Calculated properties

La₄Ga₂N₅ (C2/m); PBEsol; mean distance from the Ga site to its 2 nearest neighbours 1.853 Å